Sc₂NbC₂Se (space group P3̄m1, No. 164) | r2SCAN | D_calc 5.59 g/cm3 | signed distance to the hull of all other phases (positive above) 23 meV atom⁻¹ | D(EF) 0.21 per eV per atom
Li₃TaSb₈O₁₆ (space group C222, No. 21) | r²SCAN+rVV10 | mean atomic volume 14.8 Å^3/atom
(102)-oriented chalcopyrite CdSiSb₂ surface | r2SCAN | surface energy per unit area 0.51 J/m^2
CdNpO₄ (space group Cmmm, No. 65) | r²SCAN+U | heat of formation -2.42 eV per atom
In₃S₂ (space group C2/m, No. 12) | r2SCAN | D_calc 4.77 g/cm3 | energy of cohesion 3.14 eV per atom
TlMg₂SbO₆ (space group R3, No. 146) | r²SCAN+rVV10 | bulk modulus 152 GPa
(31̄0)-oriented ZnIn₂Ga₂As₄Te surface (space group P1, No. 1) | r²SCAN+rVV10 | surface energy per unit area 0.69 J/m^2
BiAlMoO₆ (space group Pna2₁, No. 33) | r²SCAN+U | D_calc 6.79 g/cm3 | signed distance to the hull of all other phases (positive above) 35 meV atom⁻¹
NdGd₃Ge₄O₁₄ (space group R3̄m, No. 166), temperature: 300 | r2SCAN (remark: without scattering by spins) | r2SCAN-BTE phonon thermal conductivity at room temperature, maximised over all directions 4.76 W/mK | isotopically pure average lattice thermal conductivity at room temperature (r2SCAN, BTE) 4.46 W/mK | lattice contribution to the thermal conductivity along a at room temperature (Boltzmann transport, r2SCAN functional) 4.24 W/mK | κph(300 K) parallel to b from the Peierls–Boltzmann equation at the r²SCAN level 4.24 W/mK | r2SCAN BTE lattice thermal conductivity along c at room temperature 4.76 W/mK
LiIn₄P₃Te₂ (space group I4̄m2, No. 119) | r²SCAN+rVV10 | heat of formation -0.49 eV per atom
HgGa2Se2 (space group P63/mmc), (0001) surface | r²SCAN+rVV10 | surface energy per unit area 0.13 J/m^2
Ba₂Pb (space group Fm3̄m, No. 225) | HSE06 | theoretical smallest valence-to-conduction band separation at the same k-point 0.48 eV | D_calc 5.21 g/cm3 | signed distance to the hull of all other phases (positive above) 52 meV atom⁻¹